We ran PET-MAD-S 1.6 (machine-learned potential) on Al4C2Sn (space group R3m, no. 160) and found that its average volume per atom is 15 Å³ per atom.
When MgScGaSnN4 (space group Pm, no. 6) ((100)-plane biaxial strain: +3.6%) is calculated with HSE06+D3(BJ)-ATM, the calculated smallest direct gap is 2.120 eV.